Simulation summary

Formula, Symmetry, System, Functional, Remark, Result
amorphous InGaZnO4 of low density (4.75 g/cm³), -, "In atom (with a share of the trapped electrons; neighbours O at 2.12, 2.17 and 2.63 Å; nearest metal Zn at 2.73 Å; 2.98 Å from the defect) at interstitial H (charge -1; as a hydroxyl; nearest metals In at 2.5 Å, Zn at 2.5 Å, In at 2.8 Å, Ga at 2.9 Å and In at 3.0 Å)", LAK ΔSCF on r2SCAN geometries, "not checked against measurements; a learned potential made the glass; metals trap two of the electrons, and in HSE06 such forms are almost never as stable as charge +1; without the cell's charged background, about 0.2 eV higher per unit of positive charge", core-level In 3d binding-energy shift (relative to its element's mean in the defect-free film) -0.17 eV
"Si3Ge:Bi (P-4m2, [Bi] = 2.5×10²⁰ cm⁻³, 2.08% of Ge sites)", -, "ordered alloy phase, periodic dopants in the neutral charge state, undoped r2SCAN lattice vectors, spin-orbit effects omitted", r2SCAN, the same calculation in HSE06 missed its lab check; the sampled k-points may miss some valleys, Fermi level above the valence band edge 0.736 eV; optical effective mass of the electrons 0.428 m_e; unscreened plasma energy 0.900 eV
reaction Rh(C2H4)2(Cp)* → Rh(cyclo[CCHCHCHCH])(C2H4)2* + H* on Rh(111) precovered with 1.3 (Cp) per nm², -, 1.57 nm² of surface per periodic cell, optB88-vdW//rev-vdW-DF2, the same calculation in rev-vdW-DF2 missed its lab check on clean surfaces' barriers, "activation barrier from the adsorbed reactant 0.48 eV; energy of the transition state less that on the clean surface, both relative to the gas 0.17 eV"
NbSi2, P6222, stoichiometric composition, PBEsol + transition-state theory with r2SCAN vibrations, the same calculation in r2SCAN missed its lab check on diffusion in compounds; a lower path may exist, Arrhenius activation energy at 300 °C of the net-transport (not tracer) diffusivity of Nb (along c) 6.05 eV; log10 of the net-transport (not tracer) diffusivity of Nb in cm²/s at 100 °C (along c) -81.5; log10 of the net-transport (not tracer) diffusivity of Nb in cm²/s at 300 °C (along c) -53.0; log10 of the net-transport (not tracer) diffusivity of Nb in cm²/s at 400 °C (along c) -45.1